Calculated properties

HfF4(-111), reaction Hf* + 4 F* + 2 C2H6(g) → Hf vacancy + HfF2(C2H5)2(g) + 2 HF(g) at a top Hf atom (originally bonded to 6 F), 1.78 nm² cell by RPBE//r²SCAN+rVV10 (remark: r2SCAN+rVV10 missed its lab check on which materials etch) -> overall reaction energy per atom removed 5.99 eV